NbZrSe$_{2}$Te$_{2}$ (P2/m) / HSE06+D3(BJ) / density of states within about 0.4 eV of the Fermi level: 0.419 states/eV per atom
ordered YSc$_{0.5}$Al$_{0.5}$N$_{2}$ (I$\bar{4}$), Sc$_{Y}^{0}$ (site 1 of 2), 40-atom supercell, elemental reference states / OFR2 (remark: doubtful: it includes the strain energy of another functional's geometry) / formation energy: -0.22 eV
Ag$_{8}$Ge (I4/mmm) / PET-OMat-S (machine-learned potential) / formation energy: 0.03 eV per atom
MgZn7O8 (C2), neutral Zn vacancy (site 4 of 4), 32-atom cell / LDA / net spin moment of the cell: 0.000 μB / largest spin moment on one atom: 0.000 μB
AlTlAgCuS$_{4}$ (I$\bar{4}$) / r2SCAN / formation energy: -0.61 eV per atom
CuAu$_{4}$Sr$_{2}$Si$_{3}$ (P$\bar{4}$m2), Ni$_{Au}$ (site 2 of 3), 1 in every 12 substituted / PET-OMat-S (machine-learned potential) / substitution energy: 0.05 eV
Sc6Zr2Ag, (10-10) film, about 15 Å thick (on the ordered crystal's own axes), with Y for the outermost Sc / HSEsol / density of states within about 0.2 eV of the Fermi level: 1.033 states/eV per atom
(11$\bar{2}$0)-oriented AgPdLa$_{2}$Ge$_{2}$ surface (P$\bar{6}$m2), film 8.8 angstroms in thickness / HSE06 / theoretical band gap: 0.00 eV